Simulation summary

Formula & Symmetry & System & Theory & Result \\
\hline
tribarium silicate & I4/mcm, #140 & - & r2SCAN & electronic contribution to the dielectric constant from r2SCAN 3.55 \\
PtCaGe$_2$ & Immm, #71 & (001)-oriented surface & r2SCAN & vacuum work function 3.48 eV \\
Cu$_4$Hf$_3$Si$_2$ & P$\bar{6}$2m, #189 & - & r2SCAN & mean atomic volume 14.9 Å^3/atom \\
InSc$_3$S$_6$ & I4$_1$/amd, #141 & light: lamp, lifetime: 1, gap: HSE06, bands: semilocal & AMSET (on r2SCAN's bands) & electron mobility μ$_n$ in the solar cell 91.8 cm²/(V s); hole mobility μ$_p$ in the solar cell 10.0 cm²/(V s) \\
GaCo$_3$Nb$_2$ & P6$_3$/mmc, #194 & (10$\bar{1}$2)-oriented surface & r2SCAN & γ$_{surf}$ 2.54 J/m² \\
CdCuAgSiS$_4$ & I$\bar{4}$, #82 & - & r2SCAN & compression modulus 73 GPa \\
NiGd$_6$Te$_2$ & P$\bar{6}$2m, #189 & - & PBEsol & heat of formation -0.76 eV per atom \\
Ba3Al2P4 & Pnma & - & HSE06 & calculated direct band gap 2.02 eV \\
Cr3S4-type Ti$_2$FeS$_4$ & - & - & r2SCAN & compression modulus 72 GPa \\
Ba$_2$SiTe$_4$ & P2$_1$/m, #11 & - & diffusion Monte Carlo on cohesion (with LDA's fixed nodes) & cohesive energy E$_{coh}$ from diffusion quantum Monte Carlo 3.84 eV per atom \\
AlFe$_8$ & R$\bar{3}$, #148 & double counting: fixed, bands: r2scan, kelvin: 600 & r2SCAN+DMFT at 600 K with a fixed double counting & minimum of the magnetic-ion character at the VBM and at the CBM (DMFT, 0 if gapless or if the gap is set by a wide band) 0.00 %; average long-lived magnetic moment of the Fe atoms from DMFT 1.68 Bohr magnetons \\
Cu2BeGeTe4 & I-42m & - & HSE06+D3 & calculated bandgap 0.24 eV \\